| compound | symmetry | theory | calculated band gap [eV] |
|---|---|---|---|
| ScY3Zn2 | P4/mmm | DFT-r2SCAN | 0.00 |
| C6H6ClN3O2 | Pc | DFT-HSE06 | 4.15 |
| Al2F7Rb | P2/m | DFT-HSE06 | 9.22 |
| As2AuSb2 | C2/m | r²SCAN+rVV10 | 0.00 |
| MgVO2 | R-3m | GW (G0W0@r²SCAN) | 2.76 |
| Cl6Li2NaU | R3 | DFT-HSE06 | 3.47 |
| AsLaS3 | Pna21 | DFT-HSE06 | 1.79 |
| Te4V | P4/nbm | r²SCAN+rVV10 | 0.00 |
| MnSe8Zr4 | C2/m | DFT-HSE06 | 0.00 |
| Cu3Ge4PdY2 | P-4m2 | DFT-r2SCAN | 0.00 |
| Ir2Sr2Zn3 | C2/m | DFT-r2SCAN | 0.00 |
| Ba2N4ReTl | P21/m | DFT-r2SCAN | 2.27 |
| BeGeNa2O4 | P21/c | DFT-HSE06 | 5.74 |
| Rh6UZr | P4/mmm | DFT-r2SCAN | 0.00 |
| CdNpO4 | Cmmm | DFT-r2SCAN | 1.41 |
| As2BaCaO7 | P-1 | DFT-HSE06 | 5.77 |
| Tl3Ac2PuS6 | C2/m | r²SCAN+rVV10 | 0.98 |
| Rb2UNpSe6 | Fm-3m | r²SCAN+rVV10 | 0.19 |
| Cu3Ag2 | P4/nmm | DFT-r2SCAN | 0.00 |
| Ba4Br2PdPt | P2/m | DFT-HSE06 | 0.00 |
| CsCuAm2S4 | Cmcm | DFT-HSE06 | 0.64 |
| orthorhombic bismuth metasilicate | Cmc21 | GW (G0W0@r²SCAN) | 4.50 |
| Cl6KPdZn | C2 | DFT-HSE06 | 1.90 |
| LiNiInF6 | P42nm | DFT-HSE06 | 5.63 |